Calculated properties

- Cd2ZnS3 in Cc: PET-OMat-S (machine-learned potential) bulk modulus K 58 GPa
- Sc2Rh4ZnAl intermetallic in R-3m, No. 166: DFT (PBEsol) bulk modulus K 177 GPa